DFT results

Formula, Space group, Case, Functional, Result, experiment
Ga3AlPAs3, Amm2, +1.6% uniaxial strain along [010], DFT-PBE, longest Al–X distance (X = first-shell neighbor) 2.469 Å; average strain perpendicular to the loading direction -0.357 %, -
CaTiO₃, Amm2, -, DFT-r2SCAN, formation energy -3.4 eV atom⁻¹, "CaTiO3 (Pnma): formation enthalpy = -1660.6 kJ/mol, or -3.4422 eV/atom (298 K)"
Pb3S2Se, I4/mmm, +0.5% biaxial strain in the (001) plane, HSE06@PBE, "calculated direct gap Eg,dir 0.571 eV", -
Ag₅NiSn₂, Pmm2, -, WC, density of states N(E) averaged over approximately EF ± 0.2 eV 0.335 states/eV per atom, -
HfZrSe₂Te₂, Pm, -2.4% [001] uniaxial strain, PBE+D3(BJ), cell volume per atom 26 A^3/atom, -
Ni2AgSn, Fm-3m, -, DFT (LDA), density of states N(E) averaged over approximately EF ± 0.2 eV 0.540 states/eV per atom; Fermi velocity averaged over the Fermi surface 6.376 10⁵ m/s, -
cinnabar-type HgSe, P3₁21, (101̄0)-plane biaxial strain: +1.5%, GW (G₀W₀@PBE), calculated E_gap 1.1 eV, unstrained HgSe (F-43m): band gap = 0.0 eV (zero-gap material)
GePbC2, P-6m2, -, rev-vdW-DF2, formation energy 1.6 eV atom⁻¹, -